Within DFT (r2SCAN), CaAu2GaAl in P4/nmm is found to have a ħω_p of 5.35 eV, a Fermi velocity v_F (rms) of 7.60 ×10⁵ m/s, a λ × ρ_0 of 13.5 ×10⁻¹⁶ Ω m², a minimum plasma frequency of 3.38 eV, a largest principal value of ω_p of 6.10 eV and a product of bulk resistivity and mean free path (ρ_0λ) along the optimal axis of 10.3 ×10⁻¹⁶ Ω m².

orthorhombic ZnCoSi2O6 in Pbca was studied in r2SCAN+U shifted to the HSE06 gap, where its index of refraction along a at a wavelength of 589 nm equals 1.76, its b-axis refractive index at 589 nm equals 1.76 and its refractive index for 589 nm light polarised parallel to the c-axis equals 1.75.

rhombohedral Sr3Rh2O6 in R-3c was studied in DFT (r2SCAN), where its electron effective mass in the ab plane equals 7.1 m_0 and its m_e* along c equals 1.1 m_0.

Within r2SCAN+U, LaMoF6 in C2/m is found to have a mean Bader charge on lanthanum atoms of 2.43 e, a mean Bader charge on molybdenum atoms of 2.18 e and a mean Bader charge on fluorine atoms of -0.77 e.

Within r2SCAN+rVV10, triclinic C20H20Cl2MnN4O2 in P-1 is found to have an elastic constant C11 of 31.6 GPa, an elastic constant C12 of 10.5 GPa, an elastic constant C13 of 10.4 GPa, an elastic constant C22 of 29.1 GPa, an elastic constant C23 of 18.5 GPa and an elastic constant C33 of 37.7 GPa.

orthorhombic DyCr6Ge6 in Amm2 was studied in DFT (r2SCAN), where its d_NN(Ge–Ge) equals 2.53 Å, its d_NN(Cr–Cr) equals 2.56 Å, its d_NN(Cr–Ge) equals 2.57 Å and its d_NN(Dy–Ge) equals 2.88 Å.

Within DFT (r2SCAN), monoclinic AgZnPdF6 in C2/c is found to have an Ag 4d electron count per atom (filled states) of 9.8, a silver 4d band centre (filled states only, valence band top at zero) of -1.13 eV, a Zn 3d electron count per atom (filled states) of 10, a zinc 3d band centre (filled states only, valence band top at zero) of -4.81 eV, a Pd 4d electron count per atom (filled states) of 8.0 and a palladium 4d band centre (filled states only, valence band top at zero) of -3.37 eV.

Within DFT (r2SCAN), Ti6FeRh in I4/mmm is found to have a density of states at the Fermi level of 1.17 per eV per atom.

Within r2SCAN+rVV10, monoclinic NiPdS4 in C2/c is found to have a modulus of rigidity (G) of 29.9 GPa, an elastic modulus (E) of 75.3 GPa, a transverse contraction ratio of 0.26, a theoretical density of 4.44 g/cm^3, a bulk modulus (K) of 27.7 GPa and a universal anisotropy factor A_U of 20.

In3TiCl6 in P21/c was studied in r2SCAN+U+rVV10, where its d_NN(Ti–Cl) equals 2.40 Å and its d_NN(In–Cl) equals 2.94 Å.

Within DFT (r2SCAN), triclinic K4P4O12·2H2O in P-1 is found to have an effective hole mass along a direction tilted 4° from the c axis of 26 m_0.

monoclinic BiCu2RuO6 in C2/c was studied in DFT (r2SCAN), where its mean atomic volume equals 12.7 Å3/atom.

Within hybrid DFT (HSE06), orthorhombic CaIrGaSn in Cmc21 is found to have a calculated electronic band gap of 0.00 eV.

Rh3PdSb2 in Pmc21 was studied in DFT (r2SCAN), where its electric field gradient V_zz at Pd equals -2.38 ×10²¹ V/m², its electric field gradient asymmetry η at the palladium nucleus equals 0.58, its magnitude of the Pd quadrupole coupling constant equals 38.0 MHz and its highest Pd NQR frequency equals 10.8 MHz.

tetragonal K5IBr4 in I4/mmm was studied in r2SCAN+rVV10, where its mean atomic volume equals 36.7 Å3/atom.

Within DFT (r2SCAN), CaY2Pd2 in P4/mbm is found to have a Ca 3d partial density of states at the Fermi level per eV per Ca atom of 0.64, an Y 4d partial density of states at the Fermi level per eV per Y atom of 1.15 and a Pd 4d partial density of states at the Fermi level per eV per Pd atom of 0.14.